Calculated properties

With HSE06, we obtain for the (11-20) surface of Ni3C (P6322) (6.8 Å film) a calculated E_gap of 0.0 eV.
Calculations on Mg8LaSb6 (R-3) with r2SCAN yield a lattice constant a of 8.084 angstrom, a c-axis length of 21.91 angstrom, a density of 4.274 g/cc, a mean nearest-neighbour distance of 2.890 angstrom and a minimum nearest-neighbour distance of 2.815 angstrom.
With PBEsol, we obtain for neutral antisite Ta on the W sublattice in CN2Ta2W (P3m1, trigonal) (24-atom cell) a density of states N(E) averaged over approximately EF ± 0.4 eV of 0.209 states/eV per atom.
With AM05, we obtain for a Ru atom occupying an Ir lattice site in IrSc2 (Fd-3m, cubic) (1 in 8) (remark: doubtful: it includes the strain energy of another functional's geometry) an energy of substitution of 1.1 eV.
Calculations on the (100) surface of Ca3Cu4Ga4 (I-43m) (11.2 Å film) with HSE06 yield a work function of 4.2 eV.
With PBEsol, we obtain for a neutral Ni vacancy in Ge3NiY2 (P6/mmm, hexagonal) (24-atom cell, from the pure elements) a defect formation enthalpy ΔHf of 0.9 eV.
Calculations on the (100) surface of ScRhAu2 (I-4m2) (8.1 Å film) with SG4 yield a density of states N(E) averaged over approximately EF ± 0.2 eV of 0.446 states/eV per atom.
With r²SCAN+D3(BJ)-ATM, we obtain for In3Mg2Rh (Pmma, orthorhombic) a density of states N(E) averaged over approximately EF ± 0.4 eV of 0.314 states/eV per atom.
Calculations on HfNi2Ti2Zr3 (I4mm, tetragonal) with r2SCAN yield a density of 7.680 g/cc, a mean nearest-neighbour distance of 2.804 angstrom, a lattice constant a of 4.459 angstrom, a c-axis length of 14.47 angstrom, a mean separation ⟨d⟩ between hafnium and its 13 closest neighbors of 2.975 angstrom and a mean separation ⟨d⟩ between zirconium and its 13 closest neighbors of 2.995 angstrom.
Calculations on GaLiSe4Zn2 (I-42m, tetragonal) with PBEsol+U yield a directional harmonic mean hole mass ⟨1/mh*⟩⁻¹ of 0.378 m0.
Calculations on neutral antisite Zn on the Nb sublattice in GaNbZn2 (P4/mmm, tetragonal) (32-atom cell) with PBEsol yield a density of states N(E) averaged over approximately EF ± 0.4 eV of 0.277 states/eV per atom.
Calculations on C2MoV (P-3m1, trigonal) with r²SCAN-L yield a density of states N(E) averaged over approximately EF ± 0.2 eV of 0.821 states/eV per atom and a mean magnitude of the group velocity on the Fermi surface of 2.807 10⁵ m/s.
With MACE-MPA-0 (machine-learned potential), we obtain for Ag3GaPd4 (I4/mmm, tetragonal) (remark: without LO-TO splitting) a highest phonon wavenumber at q = 0 (without LO–TO splitting) of 185 cm-1.
Calculations on the (001) facet of Ag4Au4Pd (I4/mmm, tetragonal) (4.0 Å film) with PBEsol (remark: doubtful: the k-mesh, or the interpolation on it, may be too coarse) yield a density of states N(E) averaged over approximately EF ± 0.2 eV of 0.337 states/eV per atom.
With LDA, we obtain for the (110) facet of CuHfSc2 (P4/mmm, tetragonal) (6.7 Å film) a density of states N(E) averaged over approximately EF ± 0.2 eV of 1.325 states/eV per atom.
Calculations on the (100) surface of FeAsO4 (Pmn21) (11.6 Å film) with HSE06 (remark: not the ground state) yield a VBM depth below vacuum of 8.9 eV.
Calculations on Au substituting for Cu (site 1 of 2) in Co7Ag5Cu2 (P3m1) (16.7% Au) with BEEF-vdW yield a density of states N(E) averaged over approximately EF ± 0.4 eV of 0.734 states/eV per atom, a spin polarization around the Fermi energy of -60.96 %, a net spin magnetisation per cell of 35 Bohr magnetons and a largest atomic spin magnetic moment of 1.753 Bohr magnetons.
Calculations on a neutral Sb interstitial in CuPt-ordered GaInSb2 (28-atom cell) with PBEsol yield a density of states N(E) averaged over approximately EF ± 0.4 eV of 0.154 states/eV per atom.
With r²SCAN-L, we obtain for an Al atom occupying a Si lattice site (6-fold site) in Sc3Si5 (P31m, trigonal) (1 in 15) a density of states N(E) averaged over approximately EF ± 0.4 eV of 0.354 states/eV per atom.
Calculations on As substituting for Se in GdCuOSe (P4/nmm) (1 in 8) with PBEsol (remark: doubtful) yield a net spin magnetisation per cell of 55.67 Bohr magnetons and a largest atomic spin magnetic moment of 6.830 Bohr magnetons.
With LAK, we obtain for the (010) facet of GeHfO8Sn2 (Immm, orthorhombic) (10.0 Å film) a VBM depth below vacuum of 7.2 eV.
With HSE06, we obtain for a (100) film of TlHF2 (about 9 Å thick (on the ordered crystal's own axes)) a calculated E_gap of 4.6 eV.
With r2SCAN, we obtain for BaMg2Ag4Zn (R-3m) a density of states N(E) averaged over approximately EF ± 0.2 eV of 0.430 states/eV per atom.
With PBEsol, we obtain for AsBa2F2PRu2 (Imma, orthorhombic) a ΔEf of -1.9 eV per atom.
Calculations on the (110) facet of At4Ba4Pb (C2/m, monoclinic) (9.6 Å film) with r2SCAN yield an electron affinity χ of 2.2 eV.
Calculations on Cs2K2ZnBi2 (R-3m) with LDA yield a Debye temperature derived from elastic moduli of 113.2 K.
Calculations on the (100) surface of Ag3CuIn (Pnma) (3.5 Å film) with PBEsol yield a surface energy per unit area of 1.1 J/m2.
Calculations on the (100) facet of CrNi3Pt (C2/m, monoclinic) (12.7 Å film) with HSE06 yield a work function of 4.4 eV.
With PET-MAD-S 1.6 (machine-learned potential), we obtain for SiSn (I2_13, cubic) a ΔEf of 0.4 eV per atom.
Calculations on AlAuHf (P-6m2, hexagonal) with PBEsol yield a lowest ω_opt(Γ) (< 0 if imaginary) of 80.28 cm-1.
Calculations on Pb substituting for Bi (site 1 of 2) in CaBi2RuO6 (R3) (1 in 6) with r²SCAN+rVV10 yield a density of states N(E) averaged over approximately EF ± 0.4 eV of 0.234 states/eV per atom, a spin polarization around the Fermi energy of -98.46 %, a net spin magnetisation per cell of 7 Bohr magnetons and a largest atomic spin magnetic moment of 1.558 Bohr magnetons.
With r2SCAN, we obtain for Al4GaInSb6 (Cm, monoclinic) a V/N of 30 Å³/atom.